DFT results

| crystal | symmetry | case | theory | remark | top optical phonon [cm-1] |
|---|---|---|---|---|---|
| rhombohedral C5Bi4 | R3c | - | rVV10 | without LO-TO splitting | 971 |
| Na2Zn2PAs | P-6m2 | - | PET-OMat-S (machine-learned potential) | without LO-TO splitting | 291 |
| monoclinic Ti4HfS10 | C2/m | - | r²SCAN+rVV10 | without LO-TO splitting | 375 |
| trigonal ZnAgNaS2 | P3m1 | - | PET-OMat-S (machine-learned potential) | without LO-TO splitting | 254 |
| monoclinic ZnCuNi2 | C2/m | - | hybrid DFT (HSE06) | doubtful; without LO-TO splitting | 268 |
| tetragonal AgK5O2S | P4/mmm | - | SevenNet-l3i5 (machine-learned potential) | without LO-TO splitting | 527 |
| hexagonal CuNiSr2Sb2 | P-6m2 | -1.2% biaxial strain in the (0001) plane | MACE-MPA-0 (machine-learned potential) | without LO-TO splitting | 189 |
| orthorhombic Li2KF3 | Immm | - | DFT (PBEsol) | without LO-TO splitting | 471 |
| monoclinic TiCs2F4Cl2 | C2/m | - | hybrid DFT (HSE06) | without LO-TO splitting | 597 |
| tetragonal Cu2SrSiS4 | I-42m | +1.2% biaxial strain in the (001) plane | HISS | without LO-TO splitting | 545 |
| cubic CdCa3 | Pm-3m | - | DFT (PBEsol) | without LO-TO splitting | 210 |
| tetragonal Ag2RuW | I-4m2 | - | PET-OMat-S (machine-learned potential) | without LO-TO splitting | 199 |
| CGe2Si5 | I-42m | +1.5% shear strain between [110] and [001] | PET-OMat-S+D3(BJ) (machine-learned potential) | without LO-TO splitting | 674 |
| cubic AlCuNiTi | F-43m | - | PET-OMAD-S (machine-learned potential) | without LO-TO splitting | 305 |
| Ba2TlO3Br | P4/nmm | - | DFT (PBEsol) | without LO-TO splitting | 540 |
| orthorhombic Sc4Se3SCl4 | Fmm2 | - | rVV10 | without LO-TO splitting | 312 |